Computed values

According to r²SCAN+rVV10, Bi6 O4 S5 [I4/mmm, no. 139] has an electron density-of-states effective mass of 1.19 m_e, a lightest principal electron mass of 0.17 m_e, a CB to CB+1 separation ΔE at the CBM k-point of 0.16 eV, a valence-band DOS effective mass of 5.24 m_e, a minimum eigenvalue of the hole effective-mass tensor of 0.60 m_e and a splitting between the top two valence bands at the VBM of 0.05 eV.
According to r²SCAN+rVV10, I3 Na1 Sn1 [Imm2, no. 44] has an electron density-of-states effective mass of 1.55 m_e, a lightest principal electron mass of 0.07 m_e, a CB to CB+1 separation ΔE at the CBM k-point of 1.56 eV, a valence-band DOS effective mass of 2.12 m_e, a minimum eigenvalue of the hole effective-mass tensor of 0.18 m_e and an effective hole mass m$_{h}$* along the direction of largest mass of 5.59 m_e.
At the r²SCAN level, Be1 O4 Sr3 [R-3c, no. 167] shows an electron density-of-states effective mass of 0.48 m_e, a lightest principal electron mass of 0.37 m_e, a largest principal value of the conduction-band effective mass tensor of 0.57 m_e, a CB to CB+1 separation ΔE at the CBM k-point of 1.25 eV, a valence-band DOS effective mass of 4.50 m_e and a minimum eigenvalue of the hole effective-mass tensor of 1.88 m_e.
According to r²SCAN, BaBi2O4 [C2/m] has an electron density-of-states effective mass of 2.01 m_e, a lightest principal electron mass of 0.95 m_e, a largest principal value of the conduction-band effective mass tensor of 16.14 m_e, a CB to CB+1 separation ΔE at the CBM k-point of 0.48 eV, a valence-band DOS effective mass of 3.85 m_e and a minimum eigenvalue of the hole effective-mass tensor of 1.01 m_e.
According to r²SCAN, S2 Sn1 Sr1 [Fd-3m, no. 227] has an electron density-of-states effective mass of 1.02 m_e, a lightest principal electron mass of 0.38 m_e, a largest principal value of the conduction-band effective mass tensor of 0.38 m_e, a CB to CB+1 separation ΔE at the CBM k-point of 0.69 eV, a valence-band DOS effective mass of 1.65 m_e and a minimum eigenvalue of the hole effective-mass tensor of 0.71 m_e.
According to r²SCAN+rVV10, vacancy-ordered double perovskite Cs$_{2}$HfI$_{6}$ has an electron density-of-states effective mass of 5.04 m_e, a lightest principal electron mass of 1.22 m_e, a largest principal value of the conduction-band effective mass tensor of 1.22 m_e, a CB to CB+1 separation ΔE at the CBM k-point of 0.63 eV, a valence-band DOS effective mass of 4.37 m_e and a minimum eigenvalue of the hole effective-mass tensor of 1.11 m_e.
According to r²SCAN+rVV10, Rb2Pd3Se4 [Fmmm] has an electron density-of-states effective mass of 1.44 m_e, a lightest principal electron mass of 0.50 m_e, a largest principal value of the conduction-band effective mass tensor of 1.63 m_e, a CB to CB+1 separation ΔE at the CBM k-point of 0.71 eV, a valence-band DOS effective mass of 2.50 m_e and a minimum eigenvalue of the hole effective-mass tensor of 1.05 m_e.
At the r²SCAN level, Ga2 Li1 O6 Sb1 [Pmn2$_{1}$, no. 31] shows an electron density-of-states effective mass of 0.33 m_e, a lightest principal electron mass of 0.30 m_e, a largest principal value of the conduction-band effective mass tensor of 0.40 m_e, a CB to CB+1 separation ΔE at the CBM k-point of 2.64 eV, a valence-band DOS effective mass of 3.56 m_e and a minimum eigenvalue of the hole effective-mass tensor of 1.14 m_e.
According to r²SCAN, Ag1 Nb1 O3 [Pm-3m, no. 221] has an electron density-of-states effective mass of 1.80 m_e, a lightest principal electron mass of 0.44 m_e, a largest principal value of the conduction-band effective mass tensor of 0.44 m_e, a CB to CB+1 separation ΔE at the CBM k-point of 2.59 eV, a valence-band DOS effective mass of 3.99 m_e and a minimum eigenvalue of the hole effective-mass tensor of 1.85 m_e.
At the r²SCAN level, Nb2 O7 Tl4 [P-3m1, no. 164] shows an electron density-of-states effective mass of 0.76 m_e, a lightest principal electron mass of 0.43 m_e, a largest principal value of the conduction-band effective mass tensor of 0.63 m_e, a CB to CB+1 separation ΔE at the CBM k-point of 1.15 eV, a valence-band DOS effective mass of 0.72 m_e and a minimum eigenvalue of the hole effective-mass tensor of 0.65 m_e.
According to r²SCAN+rVV10, N2 S3 Y4 [C2/m, no. 12] has an electron density-of-states effective mass of 2.21 m_e, a lightest principal electron mass of 0.45 m_e, a largest principal value of the conduction-band effective mass tensor of 8.56 m_e, a CB to CB+1 separation ΔE at the CBM k-point of 1.55 eV, a valence-band DOS effective mass of 1.11 m_e and a minimum eigenvalue of the hole effective-mass tensor of 0.37 m_e.
According to r²SCAN+rVV10, Ga1 I1 Te1 [Pnnm, no. 58] has an electron density-of-states effective mass of 0.99 m_e, a lightest principal electron mass of 0.23 m_e, a largest principal value of the conduction-band effective mass tensor of 1.26 m_e, a CB to CB+1 separation ΔE at the CBM k-point of 0.16 eV, a valence-band DOS effective mass of 2.11 m_e and a minimum eigenvalue of the hole effective-mass tensor of 0.38 m_e.
At the r²SCAN level, Bi1 Nb1 O4 [C2/c, no. 15] shows an electron density-of-states effective mass of 3.11 m_e, a lightest principal electron mass of 0.61 m_e, a largest principal value of the conduction-band effective mass tensor of 13.55 m_e, a CB to CB+1 separation ΔE at the CBM k-point of 0.57 eV, a valence-band DOS effective mass of 2.02 m_e and a minimum eigenvalue of the hole effective-mass tensor of 0.55 m_e.
At the r²SCAN level, TlCrS2 [R3m] shows an electron density-of-states effective mass of 1.06 m_e, a lightest principal electron mass of 0.47 m_e, a largest principal value of the conduction-band effective mass tensor of 0.59 m_e, a CB to CB+1 separation ΔE at the CBM k-point of 1.74 eV, a valence-band DOS effective mass of 0.60 m_e and a minimum eigenvalue of the hole effective-mass tensor of 0.28 m_e.
At the r²SCAN level, Bi12SnO20 [I23] shows an electron density-of-states effective mass of 1.50 m_e, a lightest principal electron mass of 0.72 m_e, a largest principal value of the conduction-band effective mass tensor of 0.72 m_e, a CB to CB+1 separation ΔE at the CBM k-point of 0.00 eV, a valence-band DOS effective mass of 2.54 m_e and a minimum eigenvalue of the hole effective-mass tensor of 1.35 m_e.
According to r²SCAN+rVV10, Br1 Sb1 Se1 [P3m1, no. 156] has an electron density-of-states effective mass of 0.40 m_e, a lightest principal electron mass of 0.29 m_e, a largest principal value of the conduction-band effective mass tensor of 0.90 m_e, a CB to CB+1 separation ΔE at the CBM k-point of 1.02 eV, a valence-band DOS effective mass of 1.99 m_e and a minimum eigenvalue of the hole effective-mass tensor of 0.61 m_e.
At the r²SCAN level, Cr1 I1 S1 [P4$_{2}$/mmc, no. 131] shows an electron density-of-states effective mass of 0.59 m_e, a lightest principal electron mass of 0.11 m_e, a largest principal value of the conduction-band effective mass tensor of 2.42 m_e, a CB to CB+1 separation ΔE at the CBM k-point of 0.25 eV, a valence-band DOS effective mass of 1.52 m_e and a minimum eigenvalue of the hole effective-mass tensor of 0.53 m_e.
At the r²SCAN level, Ag1 Cr1 Ge1 S4 [P2/m, no. 10] shows an electron density-of-states effective mass of 1.14 m_e, a lightest principal electron mass of 0.70 m_e, a largest principal value of the conduction-band effective mass tensor of 3.64 m_e, a CB to CB+1 separation ΔE at the CBM k-point of 1.26 eV, a valence-band DOS effective mass of 0.61 m_e and a minimum eigenvalue of the hole effective-mass tensor of 0.23 m_e.
According to r²SCAN+D4, Mo2 Te6 W1 [P-6m2, no. 187] has an electron density-of-states effective mass of 2.24 m_e, a minimum CB to CB+1 separation ΔE$_{min}$ around the CBM of 0.00 eV, a lightest principal electron mass of 0.60 m_e, a CB to CB+1 separation ΔE at the CBM k-point of 0.00 eV, a valence-band DOS effective mass of 1.71 m_e and a minimum splitting between the top two valence bands near the VBM of 0.14 eV.
According to r²SCAN, GaGeP [Pmn21] has an electron density-of-states effective mass of 0.93 m_e, a lightest principal electron mass of 0.19 m_e, a largest principal value of the conduction-band effective mass tensor of 0.31 m_e, a CB to CB+1 separation ΔE at the CBM k-point of 0.00 eV, a valence-band DOS effective mass of 0.72 m_e and a minimum eigenvalue of the hole effective-mass tensor of 0.09 m_e.
At the r²SCAN level, NaLi2Zn3Sb3 [P3m1] shows an electron density-of-states effective mass of 0.52 m_e, a lightest principal electron mass of 0.14 m_e, a largest principal value of the conduction-band effective mass tensor of 0.17 m_e, a CB to CB+1 separation ΔE at the CBM k-point of 0.54 eV, a valence-band DOS effective mass of 1.07 m_e and a minimum eigenvalue of the hole effective-mass tensor of 0.23 m_e.
According to r²SCAN+rVV10, Ag2 Br6 Te1 [C2/m, no. 12] has an electron density-of-states effective mass of 2.73 m_e, a lightest principal electron mass of 0.53 m_e, a largest principal value of the conduction-band effective mass tensor of 3.35 m_e, a CB to CB+1 separation ΔE at the CBM k-point of 0.58 eV, a valence-band DOS effective mass of 3.95 m_e and a minimum eigenvalue of the hole effective-mass tensor of 1.61 m_e.
At the r²SCAN level, Br1 O1 Y1 [P4/nmm, no. 129] shows an electron density-of-states effective mass of 0.73 m_e, a lightest principal electron mass of 0.56 m_e, a largest principal value of the conduction-band effective mass tensor of 1.25 m_e, a CB to CB+1 separation ΔE at the CBM k-point of 0.47 eV, a valence-band DOS effective mass of 2.05 m_e and a minimum eigenvalue of the hole effective-mass tensor of 1.31 m_e.
At the r²SCAN+rVV10 level, Br1 In1 Te1 [P2$_{1}$/c, no. 14] shows an electron density-of-states effective mass of 1.35 m_e, a lightest principal electron mass of 0.45 m_e, a largest principal value of the conduction-band effective mass tensor of 2.16 m_e, a CB to CB+1 separation ΔE at the CBM k-point of 0.07 eV, a valence-band DOS effective mass of 1.02 m_e and a minimum eigenvalue of the hole effective-mass tensor of 0.36 m_e.